- tetragonal ordered Mg0.25Hg0.75S [P-4m2]: r2SCAN meta-GGA effective mass of electrons 0.09 m_e
- Y3Ag4InSe8 [C2/m]: r2SCAN meta-GGA hole eff. mass (directional harmonic avg.) 0.467 m_e